Computed values

Formula & Symmetry & System & Method & Remark & Net moment [μB per atom] \\
\hline
Cd2MnSeTe2 & No. 44 & under biaxial strain of -1% in the (001) plane & r2SCAN meta-GGA & - & 0.83 \\
Re3Mn3In2C2 & P4mm & - & DFT-LDA & not the ground state & 0.51 \\